First-principles data

[r²SCAN+rVV10] OH adsorbed on AlN(10-10), with one F on each top Al and one H on each top N, molecularly adsorbed at 1.08 per nm² (remark: a bond of the surface opens): slab deformation energy = 5.57 eV, adsorbate contribution to the deformation energy = 0.01 eV, interaction energy between the deformed adsorbate and the deformed surface = -6.45 eV, change in nonlocal dispersion energy on adsorption = -0.12 eV, zero-point vibrational energy difference upon adsorption = 0.17 eV, maximum harmonic frequency of the adsorbate = 3857 1/cm
[r²SCAN+rVV10] InMe3 adsorbed on β-Si3N4(0001) with 6.0 Cl and 6.0 NH per nm², molecularly adsorbed at 0.67 per nm² (remark: at best metastable, as a reacted form is lower in r2SCAN+rVV10): slab deformation energy = 0.00 eV, adsorbate contribution to the deformation energy = 0.01 eV, interaction energy between the deformed adsorbate and the deformed surface = -0.46 eV, change in nonlocal dispersion energy on adsorption = -0.28 eV